{"formula": "rhombohedral CF2Y2", "sg": "R-3m", "xc": "r2SCAN meta-GGA", "magnetization M [Bohr magnetons per atom]": 0.00}
{"formula": "NaYSnTe3", "sg": "Imm2", "xc": "r2SCAN+rVV10", "magnetization M [Bohr magnetons per atom]": 0.00}
{"formula": "Mg2HgZn2Se5", "sg": "I-4m2", "xc": "r2SCAN+rVV10", "magnetization M [Bohr magnetons per atom]": 0.00}
{"formula": "Co3AlO6", "sg": "I41/amd", "xc": "r2SCAN meta-GGA", "magnetization M [Bohr magnetons per atom]": 0.00}
{"formula": "tetragonal FH2NZn", "sg": "I4mm", "xc": "r2SCAN meta-GGA", "magnetization M [Bohr magnetons per atom]": 0.00}
{"formula": "hexagonal CuP2Y2", "sg": "P6_3/mmc", "xc": "r2SCAN meta-GGA", "magnetization M [Bohr magnetons per atom]": 0.00}
{"formula": "triclinic F11FeO4Sb2", "sg": "P1", "xc": "r2SCAN+U+rVV10", "magnetization M [Bohr magnetons per atom]": 0.00}
{"formula": "La3RhO", "sg": "Pnma", "xc": "r2SCAN meta-GGA", "magnetization M [Bohr magnetons per atom]": 0.00}
{"formula": "orthorhombic Nb2SnTa", "sg": "Ama2", "xc": "r2SCAN meta-GGA", "magnetization M [Bohr magnetons per atom]": 0.00}
{"formula": "olivine-type GeMn2Te4", "xc": "r2SCAN meta-GGA", "magnetization M [Bohr magnetons per atom]": 0.00}
{"formula": "tetragonal Au2BaO4", "sg": "I4_1/a", "xc": "r2SCANh", "magnetization M [Bohr magnetons per atom]": 0.00}
{"formula": "rhombohedral Bi6MoO12", "sg": "R-3", "xc": "r2SCAN meta-GGA", "magnetization M [Bohr magnetons per atom]": 0.00}